Computed values

formula; space group; case; theory; remark; result
Zr4MoIn3; P4/mmm; neutral In vacancy (12-fold site), 32-atom cell; DFT (r2SCAN); -; density of states within about 0.4 eV of the Fermi energy 0.602 states/eV per atom
Ir₃Pt; P4/mmm; neutral Ir vacancy (next to 12 Ir), Ir-rich case, periodic cell with 48 atoms; AM05; doubtful: it includes the strain energy of another functional's geometry; E_form 2.2 eV
ScAu₂AgGa₂; P3̄m1; -; DFT-PBEsol; -; density of states within about 0.4 eV of the Fermi energy 0.448 states/eV per atom
Mg2SiO4; Cmc21; B substituting for Si, 1 in 6; DFT-PBEsol; -; "total spin magnetic moment of the cell 1 Bohr magnetons; maximum site-projected spin moment 0.513 Bohr magnetons"
BaCo₂P₂O₈; R3̄; -; DFT (r2SCAN); -; maximum site-projected spin moment 2.670 Bohr magnetons
Ca₂LaN₂; R3̄m; neutral La vacancy, 35-atom supercell, referenced to the pure elements; MS-PBEl; doubtful: it includes the strain energy of another functional's geometry; E_form 5.0 eV
HfCo₆Zn₅; -; film, in (010) orientation,, thickness ≈ 12 Å, indexed as {110} in the underlying cubic cell, In substituted for the outermost Zn; N12; doubtful; work function 4.1 eV
Al8P3As2Sb3; Cm; Si substituting for As (site 1 of 2), 1 in 4; hybrid DFT (HSE06); -; "computed largest eigenvalue gap in the neighborhood of the Fermi level 1.111 eV; computed energy separation between the highest filled and lowest empty states 0.000 eV"